| Crystal | Space group | Case | Functional | Remark | Result |
|---|---|---|---|---|---|
| half-Heusler FeVSb | - | - | r2SCAN | - | ΔEf -0.12 eV/atom |
| P-3m1 Pr2O2Se(01-11) on Fd-3m Ge(100), fit 2 | - | - | r²SCAN+rVV10 | - | work of interfacial separation 0.825 J m-2; shortest distance across the interface 2.09 angstrom; interface dipole -1.68 eV |
| BaGeF6 (10-10)/PbTe (100) stack | - | - | r²SCAN+rVV10 with HSE06 band edges | - | band offset VBM(BaGeF6) − VBM(PbTe) -5.98 eV; band offset CBM(BaGeF6) − CBM(PbTe) 2.19 eV |
| BaAgP (11-20)/Li3As (10-10) stack | - | - | r²SCAN+rVV10 with HSE06 band edges | - | band offset VBM(BaAgP) − VBM(Li3As) 0.242 eV; band offset CBM(BaAgP) − CBM(Li3As) -0.105 eV |
| Cu (111) deposited on Cu2MgSiSe4 (010) | - | - | r²SCAN+rVV10 | this method failed a lab check: work of separation | work of interfacial separation 1.14 J m-2 |
| Sr3Pd gate electrode on amorphous HfO2 | - | - | r2SCAN | a learned potential made the glass; this method failed a lab check: effective work function on HfO₂ | effective work function 3.27 eV |
| W (110) deposited on polar orthorhombic hafnia-type ZrO2 (210) | - | - | r²SCAN+rVV10 | - | interfacial separation 1.88 angstrom |
| Cu (111) contact to Li2Se (111) | - | - | r²SCAN+rVV10 with HSE06 band edges | this method failed a lab check: a barrier's change between two metals on one substrate | n-type barrier height 1.48 eV; p-type barrier height 2.19 eV |
| MoP (0001) deposited on Ba3P2O8 (0001) | - | - | r²SCAN+rVV10 | - | shortest distance across the interface 2.47 angstrom; interface dipole 3.82 eV |
| P-3m1 HfS2(0001) on R-3c GaF3(0001) | - | - | r²SCAN+rVV10 with HSE06 band edges | - | band offset VBM(HfS2) − VBM(GaF3) 6.61 eV; band offset CBM(HfS2) − CBM(GaF3) 0.693 eV |
| BAs (110) deposited on GdScO3 (001) | - | - | r²SCAN+rVV10 | - | work of interfacial separation 2.16 J m-2; shortest distance across the interface 1.43 angstrom; interface dipole 3.38 eV |
| LaScO3 (001)/InP (110) stack | - | - | r²SCAN+rVV10 with HSE06 band edges | - | band offset VBM(LaScO3) − VBM(InP) -2.43 eV; band offset CBM(LaScO3) − CBM(InP) 2.03 eV |
| MnO2 (110)/GaSb (110) stack | - | - | r²SCAN+rVV10 with HSE06 band edges | - | band offset VBM(MnO2) − VBM(GaSb) -1.57 eV; band offset CBM(MnO2) − CBM(GaSb) -0.408 eV |
| orthorhombic titanium gallium germanide (Ti2GaGe3) | Amm2 | (115) facet | r2SCAN | - | surface energy σ 1.38 J m-2 |
| K2Se3 (010)/Ga2AsP (001) [zincblende (100)] stack | - | - | r²SCAN+rVV10 with HSE06 band edges | - | band offset VBM(K2Se3) − VBM(Ga2AsP) -0.836 eV; band offset CBM(K2Se3) − CBM(Ga2AsP) -1.11 eV |
| In0.125Al0.4375Ga0.4375N/AlxGa1−xN (x = 0.125) heterostructure, (0001) orientation, at the in-plane lattice constant of Al0.625Ga0.375N | - | - | HSE06+SOC | - | band offset CBM(Al0.125Ga0.875N) − CBM(In0.125Al0.4375Ga0.4375N) 0.0763 eV; theoretical Eg(In0.125Al0.4375Ga0.4375N) 3.59 eV; theoretical Eg(Al0.125Ga0.875N) 3.56 eV |